Hf2MnRh in P4/mmm, No. 123 by PET-OMat-S (machine-learned potential) -> shear modulus (Hill average) 75.18 GPa, Young's modulus (Hill average) 196.9 GPa, elastic constant C11 288.4 GPa, elastic constant C12 114.7 GPa, elastic constant C13 108.7 GPa, elastic constant C33 312.3 GPa
Ca3LaPt2Si2 in Pm, No. 6 by PET-OMAD-S (machine-learned potential) -> shear modulus (Hill average) 20.66 GPa, Young's modulus (Hill average) 55.51 GPa, highest zone-centre vibration of the computed cell 337.9 cm⁻¹, energy of mixing from Ca2PtSi and La2PtSi in the P21/m structure 1.280 meV/atom, Poisson's ratio (Hill average) 0.344, longitudinal speed of sound in a polycrystal 3.770 km/s
Ir3Rh3Al8 in Pm by PET-MAD-S 1.6 (machine-learned potential) -> shear modulus (Hill average) 72.48 GPa, Young's modulus (Hill average) 189.4 GPa, highest zone-centre vibration of the computed cell 392.1 cm⁻¹, energy of mixing from Ir3Al4 and Rh3Al4 in the R-3m structure 10.45 meV/atom, Poisson's ratio (Hill average) 0.306, longitudinal speed of sound in a polycrystal 5.414 km/s
Mg2ZnO3 in P2/m, No. 10 by SevenNet-l3i5+D3(BJ) (machine-learned potential) -> shear modulus (Hill average) 91.87 GPa, Young's modulus (Hill average) 231.6 GPa, Poisson's ratio (Hill average) 0.260, longitudinal speed of sound in a polycrystal 7.767 km/s, transverse speed of sound in a polycrystal 4.422 km/s, elastic Debye temperature 689.9 K
CoPt8 in I4/mmm, No. 139 by EAM (force field) -> shear modulus (Hill average) 73.62 GPa, Young's modulus (Hill average) 203.5 GPa, elastic constant C11 394.3 GPa, elastic constant C12 213.9 GPa, elastic constant C13 253.5 GPa, elastic constant C33 360.6 GPa
monoclinic indium tantalate by r²SCAN -> shear modulus (Hill average) 76.27 GPa, Young's modulus (Hill average) 201.8 GPa, Poisson's ratio (Hill average) 0.323, longitudinal speed of sound in a polycrystal 5.969 km/s, transverse speed of sound in a polycrystal 3.052 km/s, elastic Debye temperature 442.6 K
BaSr5ZrO8 in Immm, No. 71 by r²SCAN -> shear modulus (Hill average) 55.03 GPa, Young's modulus (Hill average) 137.3 GPa, energy of mixing from Sr6ZrO8 and Ba6ZrO8 in the Fm-3m structure 13.52 meV/atom, Poisson's ratio (Hill average) 0.247, longitudinal speed of sound in a polycrystal 5.801 km/s, transverse speed of sound in a polycrystal 3.361 km/s
Ca5Mg4Al in P4/mmm, No. 123 by PET-OMat-S (machine-learned potential) -> shear modulus (Hill average) 14.41 GPa, Young's modulus (Hill average) 36.56 GPa, elastic constant C11 34.51 GPa, elastic constant C12 23.95 GPa, elastic constant C13 21.73 GPa, elastic constant C33 33.39 GPa
Sc2Se2Te in Immm, No. 71 by PET-OMAD-S (machine-learned potential) -> shear modulus (Hill average) 30.41 GPa, Young's modulus (Hill average) 73.46 GPa, Poisson's ratio (Hill average) 0.208, longitudinal speed of sound in a polycrystal 4.126 km/s, transverse speed of sound in a polycrystal 2.506 km/s, elastic Debye temperature 279.1 K
Ta2PtPd4 in C2/m, No. 12 by MACE-MPA-0 (machine-learned potential) -> shear modulus (Hill average) 82.13 GPa, Young's modulus (Hill average) 218.7 GPa, Poisson's ratio (Hill average) 0.332, longitudinal speed of sound in a polycrystal 4.697 km/s, transverse speed of sound in a polycrystal 2.357 km/s, elastic Debye temperature 313.9 K
Nb5Fe in Cmmm, No. 65 by MEAM (force field) -> shear modulus (Hill average) 40.32 GPa, Young's modulus (Hill average) 112.3 GPa, Poisson's ratio (Hill average) 0.393, longitudinal speed of sound in a polycrystal 5.162 km/s, transverse speed of sound in a polycrystal 2.169 km/s, elastic Debye temperature 285.1 K
Mn10FeCoNi8 in I4/m, No. 87 by PET-OMat-S (machine-learned potential) -> shear modulus (Hill average) 59.04 GPa, Young's modulus (Hill average) 157.4 GPa, highest zone-centre vibration of the computed cell 267.4 cm⁻¹, energy of mixing from Mn5FeNi4 and Mn5CoNi4 in the P4/m structure 0.938 meV/atom, Poisson's ratio (Hill average) 0.333, longitudinal speed of sound in a polycrystal 5.527 km/s
AgBiF4 in P4/mmm by PET-MAD-S 1.6 (machine-learned potential) -> shear modulus (Hill average) 30.00 GPa, Young's modulus (Hill average) 80.12 GPa, elastic constant C11 149.8 GPa, elastic constant C12 63.70 GPa, elastic constant C13 51.63 GPa, elastic constant C33 109.0 GPa
MgV2O6 in C2/m by PBEsol (remark: doubtful: this method may have relaxed the cell to another structure than the given one) -> shear modulus (Hill average) 26.98 GPa, Young's modulus (Hill average) 65.66 GPa
Ag2In2TeSe3 in C2, No. 5 by PET-MAD-S 1.6+D3(BJ) (machine-learned potential) -> shear modulus (Hill average) 11.14 GPa, Young's modulus (Hill average) 30.95 GPa, highest zone-centre vibration of the computed cell 204.4 cm⁻¹, energy of mixing from AgInTe2 and AgInSe2 in the I-42d structure 4.681 meV/atom, Poisson's ratio (Hill average) 0.390, longitudinal speed of sound in a polycrystal 3.248 km/s
Au4Ag3Cd2 in C2/m, No. 12 by r²SCAN -> shear modulus (Hill average) 30.21 GPa, Young's modulus (Hill average) 83.46 GPa, Poisson's ratio (Hill average) 0.381, longitudinal speed of sound in a polycrystal 3.379 km/s, transverse speed of sound in a polycrystal 1.481 km/s, elastic Debye temperature 190.3 K